In1 N1 Nd3 (Pm3̄m)
functional: GGA-PBEsol
largest spin moment on one atom: 3.124 μB

Al5 Cu3 Ru2 (C2/m), (110) surface plane, thickness t = 4.0 Å
functional: GGA-PBEsol
surface energy: 1.99 J/m²

FeB-type YNi (Pnma), (001) surface, 10.8 Å film
functional: GGA-PBE
work function: 3.11 eV

C1 Hf1 N1 Ti1 (P4/mmm), (110) surface plane, thickness t = 4.5 Å
functional: r²SCAN
density of states within about 0.2 eV of the Fermi level: 0.310 states/eV per atom

Al1 O8 Sr4 Ta1 (C2/m)
functional: GGA-PBE
shear modulus (Hill average): 72.91 GPa
Young's modulus (Hill average): 182.5 GPa

body-centered cubic Mo, (110) surface plane, thickness t = 17.9 Å
functional: GGA-PBEsol
density of states within about 0.2 eV of the Fermi level: 0.780 states/eV per atom

Li1 Mg2 (R32), (101̄0) surface plane, thickness t = 7.9 Å
functional: PET-MAD-S 1.6 (machine-learned potential)
surface energy: 0.74 J/m²

Ir1 Rh2 (P3̄m1), (112̄0) surface plane, thickness t = 4.1 Å
functional: GGA-PBE
surface energy: 2.51 J/m²

O4 Si1 Ti1 (Cmmm), Nb(Ti), substituted fraction x = 1/4
functional: r2SCAN+rVV10
calculated widest gap near the Fermi level: 1.115 eV
calculated gap between filled and empty levels: 0.000 eV

Ca1 H4 Rb2, (001) film, t ≈ 15 Å, outermost H atoms replaced with F
functional: rev-vdW-DF2
calculated band gap: 2.77 eV

AgInSe2 (P4/nmm), (100) surface, 5.9 Å film
functional: GGA-PBEsol
work function: 4.78 eV

Hf5 N6 Nb1 (C2/m)
functional: GGA-PBE
density of states within about 0.4 eV of the Fermi level: 0.309 states/eV per atom

S1 Se1 W1, sheet
functional: MS2
remark: doubtful
ionization potential: 5.24 eV

S4 Ta1 Zr1 (P2/m), sheet, 1L
functional: r2SCAN+rVV10
work function: 5.28 eV

Ge11 Si1 (P1), neutral Liᵢ, 36-atom supercell, Si-rich conditions
functional: GGA-PBEsol
remark: doubtful
defect formation energy: 0.08 eV

SnGeF4 (P21)
functional: SevenNet-l3i5 (machine-learned potential)
remark: doubtful: it includes the strain energy of another functional's geometry
energy of formation: -2.23 eV per atom

Si1 Ti1 (Cmmm)
functional: GGA-PBE
density of states within about 0.2 eV of the Fermi level: 0.597 states/eV per atom

B2 TiRu (Pm-3m), (110) surface, 10.9 Å film
functional: GGA-PBE
density of states within about 0.2 eV of the Fermi level: 0.698 states/eV per atom

Ge1 Si1 W1, (110) film, t ≈ 9 Å, outermost Ge atoms replaced with V
functional: GGA-PBE
work function: 4.85 eV

C5 Hf2 Nb1 Ti2 (Imm2)
functional: GGA-PBE
remark: doubtful: it includes the strain energy of another functional's geometry
energy of formation: -0.87 eV per atom

C2 Si1 W1 (P3m1), neutral V(C) (next to 4 Si), 32-atom supercell, -0.5% in-plane biaxial strain, (0001)-oriented in the ordered crystal's frame
functional: PW91
density of states within about 0.4 eV of the Fermi level: 0.363 states/eV per atom

Hg3 Li1, (0001) film, t ≈ 7 Å, outermost Hg atoms replaced with Au
functional: r²SCAN
density of states within about 0.2 eV of the Fermi level: 0.347 states/eV per atom

Co1 Cu2 (I4/mmm)
functional: GGA-PBEsol
net moment: 0.54 μB per atom

Ge1 Sb6 Sn2 Te12, sheet
functional: GGA-PBEsol
electron affinity: 4.17 eV